{"formula": "VReSe2S2", "case": "isolated sheet", "xc": "PBE", "energy of mixing from VReS4 and VReSe4 as such sheets [meV/atom]": -2.094}